r2SCAN+rVV10 gives SnGe3O4 (P1) an energy of mixing ΔE_mix (reference states: GeO and SnO, both in space group Pca21) of -8.817 meV/atom.
DFT (r2SCAN) gives V_Ge^{0} in GeSi7 (P-4m2) (64-atom supercell, Ge-rich conditions) a formation energy E_f of 3.90 eV.
HSE06+BSE gives BiLaO3 (R3c) (remark: doubtful) a binding energy Eb of the lowest-energy direct exciton of 0.413 eV, a lowest bright exciton energy of 4.188 eV and a BSE refractive index at 589 nm of 2.392.
DFT (LDA) predicts that BaSr2Cu (R3m) has a density of states within about 0.4 eV of the Fermi energy of 1.070 states/eV per atom.
r2SCAN+SOC gives Rh_i^{0} in Ba5Rh2Au (Fmmm) (32-atom cell, μi = μi(pure element)) (remark: doubtful: it includes the strain energy of another functional's geometry) a formation energy E_f of 0.35 eV.
vdW-DF-cx gives the (100) surface plane of Ag5SF4 (I4/m) (film thickness 7.8 Å) (remark: doubtful: it includes the strain energy of another functional's geometry) a surface energy γ of 0.70 J/m2.
hybrid DFT (HSE06) predicts that the (010) surface plane of Ag2CdSiS3Se (Cm) (film thickness 11.7 Å) has a surface energy γ of 0.36 J/m2.
SevenNet-l3i5 (machine-learned potential) gives Ta10Nb (C2/m) a Voigt–Reuss–Hill shear modulus of 19.78 GPa, an E_VRH of 57.41 GPa, an isotropic Poisson ratio (VRH) of 0.451, a longitudinal wave velocity of the polycrystalline aggregate of 3.755 km/s, a polycrystalline shear wave velocity of 1.124 km/s and a Debye temperature ΘD from the average sound velocity of 144.6 K.
DD-r2SCANH gives a neutral F interstitial in FrTl2F7 (Cmmm) (30-atom cell) a calculated gap between the highest occupied and lowest unoccupied levels of 5.012 eV, a total spin moment per cell of 1 μB and a maximum local spin moment of 0.745 μB.
DFT-PBEsol gives the (001) surface plane of CaCuO2 (Cmcm) (film thickness 5.7 Å) a surface energy γ of 1.17 J/m2.
mBJ predicts that SnPb5SeS5 (Pm) has a calculated band-gap energy of 0.94 eV.
DFT (r2SCAN) predicts that the (110) surface plane of ZrSnTe4 (Imma) (film thickness 11.2 Å) has a surface energy γ of 0.20 J/m2.
hybrid DFT (HSE06) predicts that the (10-10) surface plane of IrRh2NiAl4 (R-3m) (film thickness 6.0 Å) has a vacuum work function of 4.46 eV.
DFT-PBEsol gives Se_Au^{0} (2-fold site) in ScAuOSe (P2_1) (supercell of 32 atoms) (remark: doubtful: a reported test of magnetic order or of stability may not show what is said of it) a largest atomic shift in the host crystal of 1.469 angstrom.
HSE12 gives the (110) surface plane of Cd2ZnSe3 (Cmc2_1) (film thickness 4.1 Å) an ionization energy of 6.72 eV.
vdW-DF2 gives a (110)-oriented slab of Ag3CuAl2 (ca. 9 Å thick, in the ordered crystal's own setting, outermost Ag sites occupied by Au) (remark: doubtful) a density of states within about 0.2 eV of the Fermi energy of 0.304 states/eV per atom.
hybrid DFT (HSE06) predicts that La4CoBiSb (Amm2) has a formation energy per atom of -0.69 eV/atom.
BEEF-vdW predicts that the (101) surface plane of Ba2Ag6As5 (I4/mmm) (film thickness 13.4 Å) (remark: doubtful: it includes the strain energy of another functional's geometry) has a surface energy γ of 0.59 J/m2.
hybrid DFT (HSE06) predicts that the (001) surface plane of Ag2ClF2 (Fddd) (film thickness 9.5 Å) has a density of states within about 0.2 eV of the Fermi energy of 0.479 states/eV per atom.
DFT (r2SCAN) predicts that a neutral O vacancy (site 1 of 2) in LiBC2O4F2 (Cmcm) (40-atom cell, from the pure elements) has a formation energy E_f of 4.96 eV.
DFT-PBEsol predicts that Eu_La in delafossite LaCuO2 (R-3m) (dopant: Eu, 6.25%) has an a-axis length of 3.814 angstrom, a unit cell dimension c of 16.75 angstrom, a mean dopant-site bond length (CN = 6) of 2.372 angstrom and a relative variation of the volume per atom of -0.534 %.
DFT (r2SCAN) predicts that Al_Ga in SrMgPd2Ga (I-4m2) (substituted fraction x = 1/5) has an a-axis length of 4.251 angstrom, a unit cell dimension c of 11.56 angstrom, a mean dopant-site bond length (CN = 4) of 2.571 angstrom and a relative variation of the volume per atom of 0.070 %.
DFT (r2SCAN) gives the (110) surface plane of Ti2TaRh3 (P4/mmm) (film thickness 4.1 Å) a vacuum work function of 4.24 eV.
PET-OMAD-S (machine-learned potential) predicts that the (110) surface plane of Nb4RhPt3 (P4/mmm) (film thickness 9.9 Å) has a surface energy γ of 2.50 J/m2.
rev-vdW-DF2 gives HfZrTiSe6 (Cm) an atomic volume of 23.9 Å3/atom.
hybrid DFT (HSE06) gives Al4CN2O (I-42m) a calculated widest DOS gap near the Fermi level EF of 3.019 eV and a calculated gap between the highest occupied and lowest unoccupied levels of 3.019 eV.
Hartree-Fock gives Ca3As2P (P-62m) a calculated widest DOS gap near the Fermi level EF of 6.054 eV and a calculated gap between the highest occupied and lowest unoccupied levels of 6.054 eV.
hybrid DFT (HSE06) predicts that the (11-20) surface of ZnSe (R3m) (8.0 Å film) has an average nearest-neighbour interatomic distance of 2.405 angstrom, a z_max − z_min of the slab's atomic positions of 6.423 angstrom and a closest atom–atom distance of 2.382 angstrom.
DFT (r2SCAN) predicts that Al_As^{0} (site 1 of 4) in GaAl6As7 (I-4m2) (28-atom cell, μi = μi(pure element)) has a formation energy E_f of 3.42 eV.
r2SCAN+rVV10 predicts that the (010) surface plane of Sc5ZrRh6 (Cmmm) (film thickness 6.7 Å) has a surface energy γ of 1.94 J/m2.
HSE12 gives Si_In^{0} in a sheet of InSiS3 (supercell of 30 atoms) (remark: doubtful) an ionization energy of 5.27 eV.
hybrid DFT (HSE06) predicts that B4P3As (I-42m) has an atomic volume of 12.0 Å3/atom.